monoclinic rubidium palladium mercury chloride (Rb₂PdHg₂Cl₈) (space group C2/m) was studied in HSE06, where its effective mass of electrons equals 1.72 m0.
Within PBEsol, monoclinic Ba₂AcLaO₄I₂ (space group Cm) (remark: doubtful) is found to have an effective mass of electrons of 0.48 m0.
Within PBEsol, Li4In2Al2Se3S5 (space group P1) (+1% biaxial strain in the (100) plane, other dimensions held) is found to have an effective mass of electrons of 0.31 m0.
monoclinic ordered Sc₂Te₀.₅Se₂.₅ (space group C2) (+1.2% uniaxial strain along [100]) was studied in r²SCAN (remark: doubtful), where its effective mass of electrons equals 1.25 m0.